| crystal | space group | case | functional | remark | result |
|---|---|---|---|---|---|
| CoSi2 | Fm-3m | B trapped at a vacancy of Si | PBEsol on rescaled r²SCAN geometries | not checked against measurements; the lowest interstitial has a host atom off its site, which may take a high barrier to reach; in the undisturbed crystal it would dissolve less, bind to vacancies much more strongly and perhaps move faster | log10 of the vacancy concentration per host atom required to trap 50% of the B at 100 °C -18.4; log10 of the vacancy concentration per host atom required to trap 50% of the B at 400 °C -10.3; log10 of the vacancy concentration per host atom required to trap 50% of the B at 800 °C -6.5 |
| diamond (carbon) | - | Au at a substitutional site, charge -1, spin 1, about C3v symmetry, nucleus: C with 4 C at 1.48 to 1.57 Å, 2.55 Å from the atom with the most spin, mean of 3 alike | r²SCAN on HSE06 geometries | in a test radical the isotropic part was over 25% off the all-electron value | ¹³C isotropic hyperfine parameter a_iso 5.52 MHz; dipolar part of the ¹³C hyperfine interaction, (A∥ − A_iso)/2 0.71 MHz |
| Si DB with two Si and one O nearest neighbours near the interface of Si(001)/SiO₂/HfO₂:Al | - | 0.4 Å into the Si from interface 4, the lower (001) face of Si against SiO2, total charge 0, reaction: Si• + H2 → Si-H + H | hybrid DFT (HSE06) | one path at one site in one model; the released atom ends up bonded, not free; an end point may not be fully relaxed; this method missed its lab check | apparent reaction barrier measured from the isolated neutral dangling bond and gaseous H₂ 1.02 eV; formation energy of the final state from the neutral dangling bond and gas-phase H₂ 0.08 eV |
| α-cristobalite SiO2(101) with 4.9 single silanols per nm² | - | band of the symmetric C-H stretch of CH3 bonded to Al (2 modes per cell) at the reacting site after the step Hf-O-H* + AlMe3 → Hf-O-AlMe2* + CH4 (earlier: HfCl4 binds at O-H and loses Cl as HCl, then H2O replaces the grafted group's Cl with OH, releasing HCl (three times)), 1.6 nm² cell | rev-vdW-DF2 | the product may have lower forms | average bond length for the stretching mode 1.105 Å |